[DFT-HSE06] SnPb₂SeTe₂ (100) surface (Imm2, no. 44), 8.9 Å thick film: ionisation energy = 4.69 eV